transition-state theory on rev-vdW-DF2//r2SCAN+rVV10 run on clean Si(111)-2×2 with adatoms, reaction PH3(g) → PH2* + H* (dissociative adsorption; PH2 goes to the Si rest atom and H to the Si adatom) at an adatom and the nearest rest atom (bare Si and bare Si), 1.54 nm² cell (remark: r2SCAN+rVV10 missed its lab check on barriers; the path was followed in a higher electronic state; the surface has already gained unpaired spins) finished: log₁₀ of the first-order rate constant for reaction from the adsorbed state, in s⁻¹, at 400 °C = 11.5, log₁₀ of the first-order rate constant for reaction from the adsorbed state, in s⁻¹, at 600 °C = 11.6, log₁₀ of the first-order rate constant for reaction from the adsorbed state, in s⁻¹, at 800 °C = 11.6